DFT results

compound & case & functional & remark & Ru 3d5/2 binding energy (referenced to the Fermi level, calibrated to one measured line) [eV] & ΔBE(Ru 3d5/2) vs. the substrate peak [eV] & Ru 3d5/2 initial-state shift vs. the substrate line [eV] & final-state term of ΔE$_B$(Ru 3d5/2) relative to the substrate peak [eV] \\
\hline
H/Ru(0001) (1 ML, fcc hollow) & surface Ru atom (bonded to 3 H and 9 Ru, and to Si of the adsorbate; 0.2 Å above the adsorbate-free surface's top heavy atom) beside intact adsorbed SiF2, coverage 0.99 × 10¹⁴ cm⁻² & r2SCAN ΔSCF on r2SCAN+rVV10 geometries & its lab check passed, but had no case like this; a bond of the surface opens & 280.04 & 0.04 & -0.07 & 0.11 \\